Computed values

Task: estimate the r2SCAN meta-GGA result for Mn$_3$CH (space group C2).
Answer: volume 9 Å3/atom